{"compound": "Co3PtS2Si", "space_group": "R-3m", "system": "under 10 GPa", "method": "GGA-PBEsol", "volume strain εV [%]": -6.252}
{"compound": "GeSb2Se4", "space_group": "I-4m2", "system": "under 0.5 GPa", "method": "r²SCAN", "volume strain εV [%]": -0.861}
{"compound": "AlB5P6", "space_group": "P-62m", "system": "under 6 GPa", "method": "PBE+D3(BJ)", "volume strain εV [%]": -12.27}
{"compound": "Co4GeTi", "space_group": "P-6m2", "system": "under 10 GPa", "method": "GGA-PBE", "volume strain εV [%]": -4.657}
{"compound": "Mo2Ru3", "space_group": "P-3m1", "system": "at 2.5 GPa", "method": "r²SCAN", "volume strain εV [%]": -0.836}
{"compound": "RuPt", "space_group": "P-6m2", "system": "at 4 GPa", "method": "r²SCAN", "volume strain εV [%]": -1.274}
{"compound": "RuSn2", "space_group": "I4/mcm", "system": "at 15 GPa", "method": "r²SCAN", "volume strain εV [%]": -8.603}
{"compound": "BaPbH6", "space_group": "R-3m", "system": "at 4 GPa", "method": "GGA-PBEsol", "volume strain εV [%]": -9.169}
{"compound": "AlO4Ta", "space_group": "P-4m2", "system": "under 12 GPa", "method": "GGA-PBE", "volume strain εV [%]": -5.645}
{"compound": "CMo4N3Ti8", "space_group": "P-3m1", "system": "under 8 GPa", "method": "r²SCAN", "volume strain εV [%]": -3.607}
{"compound": "Pb2ZrTiO6", "space_group": "P4/mmm", "system": "at 12 GPa", "method": "GGA-PBE", "volume strain εV [%]": -6.265}
{"compound": "ordered Na0.5Li0.5Cl0.5I0.5", "space_group": "R3m", "system": "under 2 GPa", "method": "GGA-PBE", "volume strain εV [%]": -7.749}
{"compound": "ordered HfGe0.5Si0.5O4", "space_group": "I-4", "system": "under 6 GPa", "method": "GGA-PBEsol", "volume strain εV [%]": -2.303}
{"compound": "C6Cd", "space_group": "P6/mmm", "system": "under 3 GPa", "method": "GGA-PBE", "volume strain εV [%]": -24.03}
{"compound": "AlO3Sc", "space_group": "I4/mcm", "system": "under 12 GPa", "method": "GGA-PBEsol", "volume strain εV [%]": -5.070}
{"compound": "MoN2Zr", "space_group": "R-3m", "system": "under 20 GPa", "method": "r²SCAN", "volume strain εV [%]": -5.796}